Computed values

formula; symmetry; case; theory; remark; result
K4P3; Cmcm; r2SCAN-optimized geometry with lattice parameters a < b < c; r2SCAN; without dispersion, so weakly bound layers or chains may lie too far apart; "G/A (ballistic) across (001) 0.0549 ×10¹⁵ S/m²; G/A (ballistic) across (100) 0.184 ×10¹⁵ S/m²; G/A (ballistic) across (010) 0.0232 ×10¹⁵ S/m²; G/A (ballistic) across (110) 0.168 ×10¹⁵ S/m²; G/A (ballistic) across (101) 0.174 ×10¹⁵ S/m²; G/A (ballistic) across (011) 0.0369 ×10¹⁵ S/m²"
the reaction cyclo[C(CCH2)CHCHCHCH]* → cyclo[C(CCH2)CCHCHCH]* + H* on Ru/Si-terminated CsCl-type RuSi(110); -; -; harmonic transition-state theory on r2SCAN+rVV10//rev-vdW-DF2; "the same calculation in rev-vdW-DF2 missed its lab check on barriers; the barrier may be too low, as DFT didn't follow the whole path"; "log10 of the forward rate coefficient in s⁻¹ at 200 °C 3.9; log10 of the forward rate coefficient in s⁻¹ at 300 °C 5.7; log10 of the forward rate coefficient in s⁻¹ at 400 °C 6.9; base-10 logarithm of the per-site reverse rate constant in s⁻¹ at 300 °C and unit coverages 3.0; log10 of the reaction probability per gas-surface collision at 300 °C 0.0"
gas-phase dissociative ionization e⁻ + SiF3(Me-amd) → SiF2(Me-amd) + F⁺ + 2 e⁻; -; Me-amd: N,N'-dimethylacetamidinato; PBE0-D3(BJ)//ωB97X-D3(BJ); not checked against measurements; thermodynamic threshold energy at 0 K 24.09 eV
gas-phase ligand exchange Pt(acac)2 + Si2H6 → PtH(acac) + CH3C(O)CHC(CH3)OSiH2SiH3; -; acac: acetylacetonate; PW6B95-D3(BJ)//ωB97X-D3(BJ); "not checked against measurements; a run didn't converge"; enthalpy of the singlet transition state for step 2 of 2 relative to the separated reactants at 298 K 44.4 kJ mol⁻¹
WC (10-10); P-6m2; WC prototype, asymmetric 17.7 Å slab optimized with 1×1 periodicity, cut across a 1.68 Å interplanar gap to end in C on one side and W on the other, top C site on the C side; r2SCAN; -; "out-of-plane displacement Δz from the bulk site (positive outward) -0.21 angstrom; displacement parallel to the surface from the ideal bulk site 0.00 angstrom; Bader charge -1.22 e; minimum C-W distance 2.12 angstrom"
a free-standing (010) film of 6 cation layers cut from polar orthorhombic (Pca21) ZrO2; -; polar axis c, bare; one-shot HSE06 on r2SCAN+rVV10 orbitals and geometries; "not checked against measurements; the k-mesh can miss a band edge"; "ionization energy averaged over both surfaces 8.12 eV; electron affinity referenced to the mean vacuum level of the two surfaces 2.85 eV; calculated band gap (counting any surface states) 5.27 eV"
t-phase Hf0.5Zr0.5O2 (space group P42/nmc) with 3.12 cation% Si; -; no applied stress, one SQS realization with cell contents Zr16Hf15SiO64; LDA; the same calculation in r2SCAN+rVV10 missed its lab check; energy relative to the polar orthorhombic Pca2_1 phase -4.3 meV per formula unit
aqueous conversion of [Mn(NH3)(H2O)6]²⁺ (pentagonal bipyramidal, sextet) to [Mn(NH3)(H2O)4]²⁺ (trigonal bipyramidal, sextet); -; balancing H2O in the liquid state; r2SCAN-D4/SMD//B3LYP-D4 with no outer waters; not checked against measurements; ΔG°(25 °C) -6.4 kJ mol⁻¹
the fourth transition state in the aqueous cleavage of the Si-N bond of Si(NH2)3-NHSi(OH)3 (a cluster model of silicon nitride) by F⁻; -; "3 further explicit waters, etchant at 1 mol/L, associative path; at this point: H transfer"; B3LYP-D4/C-PCM; -; "interatomic distance r(Si-N) for the bond to the departing group 2.027 angstrom; magnitude of the imaginary frequency ν‡ 958 cm⁻¹"
regular Hf-O bond near the a-HfO2/a-SiO2 interface; -; 2.1 Å into the amorphous HfO2 from interface 1, total charge 0, reaction: among the atoms of Hf-O + NH3, a step that breaks Hf-O, Hf-O, Hf-O, Hf-O, Hf-O, Hf-O, Hf-O and N-H and forms Hf-O, Hf-N, Hf-O and O-H; r2SCAN+rVV10; "one path at one site in one model; an end point may not be fully relaxed; not checked against measurements"; reaction energy (negative = exothermic) 2.52 eV
interstitial H in amorphous In-Ga-Zn oxide (In:Ga:Zn = 1:3:2); -; 168-atom sample no. 4; HSE06 (relaxed in HSE06) + transition-state theory with r2SCAN prefactors; "a learned potential made the glass; the activation energy is too high, to judge by measurements"; "defect diffusivity at 100 °C in charge state +1, as log10(D in cm²/s) -18.3; defect diffusivity at 200 °C in charge state +1, as log10(D in cm²/s) -14.8; defect diffusivity at 300 °C in charge state +1, as log10(D in cm²/s) -12.4; defect diffusivity at 400 °C in charge state +1, as log10(D in cm²/s) -10.8"
free pair of neutral titanium and thallium atoms; -; ΔE = E_pair − ΣE_atom, lowest electronic state identified; scalar-relativistic r2SCAN; "not checked against measurements; r2SCAN's free Ti atom has a configuration that isn't the lowest in CCSD(T); lacks spin-orbit coupling, which matters here"; "interatomic potential at 1.6 Å 16.81 eV; interatomic potential at 1.8 Å 7.279 eV; interatomic potential at 2 Å 2.434 eV; interatomic potential at 2.2 Å 0.107 eV; interatomic potential at 2.4 Å -0.899 eV"
Pt; Fm-3m; (111) cleavage with H occupying interstitial sites on the fracture plane, Γ_H = 3.72 nm⁻² (1 per 4 primitive 2D cells), cell charge q = 0, cleaved between atomic planes spaced by 2.27 Å; r2SCAN; a lower, probably false magnetic state was set aside; "unrelaxed separation energy at an opening displacement of 0.25 Å 0.295 J m⁻²; unrelaxed separation energy at an opening displacement of 0.45 Å 0.734 J m⁻²; unrelaxed separation energy at an opening displacement of 0.65 Å 1.170 J m⁻²; unrelaxed separation energy at an opening displacement of 0.9 Å 1.628 J m⁻²; unrelaxed separation energy at an opening displacement of 1.4 Å 2.228 J m⁻²; unrelaxed separation energy at an opening displacement of 2.2 Å 2.634 J m⁻²"
C; Fd-3m; Al on C's site, charge +1, spin 1, about C3v symmetry, nucleus: C with 4 C at 1.50 to 1.56 Å, 1.5 Å from the atom with the most spin, mean of 6 alike; PBEsol on HSE06 geometries; probably depends on the cell's size; "isotropic ¹³C hyperfine coupling constant -2.06 MHz; dipolar part of the ¹³C hyperfine interaction, (A∥ − A_iso)/2 1.43 MHz; spin density integrated over the atom's Voronoi cell 0.023 electrons"
fragmentation of gaseous AcOH into CH3CO and OH⁻ upon electron capture; -; parent molecule: acetic acid; CCSD(T)//ωB97X-D3(BJ); not checked against measurements; thermodynamic threshold energy at 0 K 2.85 eV
Fe single atom + 2 V_S (adjacent, both top layer) in free-standing 1H-MoS2 monolayer; -; -; rev-vdW-DF2 on r2SCAN+rVV10 geometries; "not checked against measurements; assumes that the spin changes freely"; "out-of-plane diffusion barrier across the sheet from the top side, from the landing site 2.44 eV; through-sheet diffusion barrier from below, starting at the landing site 0.92 eV"